DFT results

| formula | symmetry | system | method | remark | result |
|---|---|---|---|---|---|
| RuCo | P3m1 | - | r2SCAN meta-GGA | - | N(E) within ~0.4 eV of E_F 1.033 states/eV per atom; spin polarization near the Fermi level -10.81 %; maximum atom-resolved spin moment 1.914 μB |
| CaNiGeH | P4/nmm | - | r2SCAN meta-GGA | - | N(E) within ~0.4 eV of E_F 0.343 states/eV per atom |
| TiMoC | P3m1 | - | SCAN | - | N(E) within ~0.4 eV of E_F 0.520 states/eV per atom |
| metallic silver | - | Au_Ag, 1 out of 27 | DFT (PBE) | doubtful | N(E) within ~0.4 eV of E_F 0.267 states/eV per atom |
| ThSiS | I4/mmm | Cl_S, 1 out of 10 | rev-vdW-DF2 | - | N(E) within ~0.4 eV of E_F 0.269 states/eV per atom |
| lacunar spinel GaTa4Se8 | - | Nb_Ta, x_Nb = 25% | SCAN | doubtful | N(E) within ~0.4 eV of E_F 0.368 states/eV per atom |
| HfTiBN | R3m | C_N, x_C = 14.3% | DFT (PBEsol) | - | N(E) within ~0.4 eV of E_F 0.252 states/eV per atom |
| IrPt | P4/mmm | - | r2SCAN meta-GGA | - | N(E) within ~0.4 eV of E_F 1.301 states/eV per atom; Drude ħω_p (rms average over x, y and z) 8.471 eV; Drude plasma frequency for light polarized in the basal plane 8.277 eV; bare c-axis plasma frequency ω_p,c 8.848 eV; (ρλ)_avg over directions 4.070 10⁻¹⁶ Ω m²; product of resistivity and electron mean free path in the ab plane 4.315 10⁻¹⁶ Ω m² |
| Hf2Ti3N5 | C2/m | Zr_Hf, x_Zr = 25% | LAK | - | N(E) within ~0.4 eV of E_F 0.381 states/eV per atom |
| PtPdSi2 | Pmc21 | under +2.4% of biaxial strain in the (010) plane (on the ordered crystal's own axes) | r2SCAN meta-GGA | - | N(E) within ~0.4 eV of E_F 0.231 states/eV per atom |
| Rb2Sc2Bi2S | I4/mmm | Sn substituting for Bi, 1 in 10 | DFT (PBE) | - | N(E) within ~0.4 eV of E_F 0.259 states/eV per atom |
| SnSb2Se2Te2 | R-3m | Bi_Sn, 1 out of 4 | LAK | - | N(E) within ~0.4 eV of E_F 0.407 states/eV per atom |
| InNa3O2 | Pmmm | Zn_In, 1 out of 4 | DFT (PBE) | - | N(E) within ~0.4 eV of E_F 0.189 states/eV per atom |
| η2-AlCu | - | - | r2SCAN meta-GGA | - | N(E) within ~0.4 eV of E_F 0.179 states/eV per atom |
| Bi2Se | P-3m1 | Mo substituting for Bi (site 2 of 4), 12.5% Mo | DFT (PBE) | doubtful: the run may have ended in a false, metastable or unconverged electronic or spin state | N(E) within ~0.4 eV of E_F 0.707 states/eV per atom; total magnetic moment per cell 0.001 μB; maximum atom-resolved spin moment 0.001 μB |
| MoRe3S4Te4 | R3m | Cl_S (next to 3 Re), 1 out of 8 | DFT (PBE) | - | N(E) within ~0.4 eV of E_F 0.209 states/eV per atom |
| WIr3O8 | R-3 | - | optB88-vdW | - | N(E) within ~0.4 eV of E_F 0.317 states/eV per atom |
| Zr4WC5 | R-3m | neutral W_Zr (site 1 of 2), 30 atoms per supercell | DFT (PBEsol) | - | N(E) within ~0.4 eV of E_F 0.253 states/eV per atom |
| W2Mo5 | C2/m | Cr_Mo (site 3 of 3), 1 out of 20 | DFT (PBE) | - | N(E) within ~0.4 eV of E_F 0.612 states/eV per atom |
| Pt6Au5Zn | P-6m2 | - | MS2 | - | N(E) within ~0.4 eV of E_F 0.517 states/eV per atom |
| Bi2FeRuO6 | R3 | - | AM05 | - | N(E) within ~0.4 eV of E_F 0.699 states/eV per atom; spin polarization near the Fermi level -0.77 %; maximum atom-resolved spin moment 3.458 μB |
| HfSTe | P3m1 | - | optB88-vdW | - | N(E) within ~0.4 eV of E_F 0.167 states/eV per atom |
| TaPbS2 | P6_3/mmc | neutral Pb_S, 32 atoms per supercell | DFT (PBE) | - | N(E) within ~0.4 eV of E_F 0.364 states/eV per atom |
| WTaSe3Te | P3m1 | neutral V_Te, 24 atoms per supercell | PBE+D3(BJ) | - | N(E) within ~0.4 eV of E_F 0.370 states/eV per atom |